Simulation summary

compound	space group	system	method	remark	result
ferroelectric orthorhombic HfO2	-	point defect Co(i)	r²SCAN with HSE06 band edges	a lower state may be missing; a further charge may be stable	highest stable charge 3 e; lowest stable charge -1 e
zinc-blende ZnSe	F-43m	interstitial F	r²SCAN with HSE06 band edges	a lower state may be missing	highest stable charge 1 e; lowest stable charge -1 e
zinc-blende CdS	F-43m	point defect Si(S)	r²SCAN with HSE06 band edges	a further charge may be stable	highest stable charge 4 e; lowest stable charge -1 e
tetragonal rutile SnO2	-	point defect H(i)	HSE06	-	highest stable charge 1 e; lowest stable charge 0.00 e
CuAu-I GaAlAs2	-	point defect Si(i), an ordered alloy	DD-RSH-CAM	a further charge may be stable; a charge may not be stable; a lower state may be missing; the guest may have taken a host atom's site; this method missed its lab check	highest stable charge 4 e
rhombohedral YOF	-	point defect Mg(Y)	r²SCAN with HSE06 band edges	the carriers may be the host's own; a charge may not be stable; this method missed its lab check	highest stable charge 2 e
GaSb	-	point defect Co(Ga)	r²SCAN+rVV10 with HSE06 band edges	a further charge may be stable; this method missed its lab check	highest stable charge 0.00 e; lowest stable charge -1 e
wurtzite BeO	-	point defect Si(Be)	HSE06	a further charge may be stable	highest stable charge 2 e; lowest stable charge -4 e
As2Se3	C2/m	point defect H(i)	r²SCAN+rVV10 with HSE06 band edges	a lower state may be missing; this method missed its lab check	highest stable charge 1 e; lowest stable charge -1 e
B-Ta2O5	C2/c	Ag on Ta's site	DD-RSH-CAM	a further charge may be stable; the carriers may be the host's own; a charge may not be stable	highest stable charge 4 e
corundum-type Ga2O3	-	point defect P(i)	HSE06	a lower state may be missing; this method missed its lab check	highest stable charge 5 e; lowest stable charge 0.00 e
2H-MoSe2	P63/mmc	Sb on Se's site	r²SCAN+rVV10 with HSE06 band edges	this method missed its lab check	highest stable charge 0.00 e; lowest stable charge -1 e
β-Si3N4	P63/m	Sb on Si's site	HSE06	a further charge may be stable; this method missed its lab check	highest stable charge 1 e; lowest stable charge -3 e
HfZrO4	Cmmm	point defect Ti(Zr)	DD-RSH-CAM	the carriers may be the host's own; a charge may not be stable; this method missed its lab check	highest stable charge 2 e; lowest stable charge -2 e
yttrium aluminum garnet (Y3Al5O12)	-	point defect As(O)	HSE06	a further charge may be stable; not checked against measurements	highest stable charge 5 e; lowest stable charge -1 e
InAl7N8	Cm	point defect O(N), an ordered alloy, on the 4b site with 3 Al + 1 In neighbours at a mean 1.92 Å	r²SCAN with HSE06 band edges	a further charge may be stable; this method missed its lab check	highest stable charge 1 e; lowest stable charge 0.00 e
cubic BAs	F-43m	point defect Sn(As)	r²SCAN with HSE06 band edges	this method missed its lab check	highest stable charge 0.00 e; lowest stable charge -1 e
3C-SiC	F-43m	Cd on C's site	DD-RSH-CAM	a further charge may be stable	highest stable charge 4 e; lowest stable charge 0.00 e
AlSb	-	point defect Mg(i)	HSE06	a lower state may be missing; a further charge may be stable; this method missed its lab check	highest stable charge 2 e
YAl3N4	Cm	point defect Sb(Y), an ordered alloy	DD-RSH-CAM	a further charge may be stable	highest stable charge 2 e; lowest stable charge 0.00 e
FeSi-type RuSi	-	point defect Se(Si)	r²SCAN with HSE06 band edges	a further charge may be stable; this method missed its lab check	highest stable charge 2 e; lowest stable charge 0.00 e
ZrSiO4	I4_1/amd	point defect Au(Si)	HSE06	-	highest stable charge 1 e; lowest stable charge -3 e
GaN	-	point defect Ni(Ga)	r²SCAN with HSE06 band edges	a further charge may be stable; this method missed its lab check	highest stable charge 0.00 e; lowest stable charge -1 e
2H-WSe2	P6_3/mmc	point defect Ce(W)	DD-RSH-CAM	not checked against measurements	highest stable charge 0.00 e; lowest stable charge -2 e